Simulation summary

TaNbW₂Se₈ [#156], In dopant on a W site (site 2 of 2), 1 in 8 by optPBE-vdW (remark: doubtful: it includes the strain energy of another functional's geometry) → substitution energy E_sub 3.57 eV
Cr₃Rh₄ [#12], (100) surface plane, 8.2 Å film by DFT-PBEsol (remark: doubtful) → total magnetic moment per atom 0.12 μB/atom